[PBEsol on HSE06 geometries] wurtzite aluminium nitride, Hg(Al) defect, charge +1, spin 1, about Cs symmetry, nucleus: Al with 4 N at 1.87 to 1.92 Å, 1.92 Å from the atom with the most spin: quadrupole coupling eQVzz/h of ²⁷Al = 5.61 MHz, net spin on the atom (in its Voronoi cell) = 0.003 electrons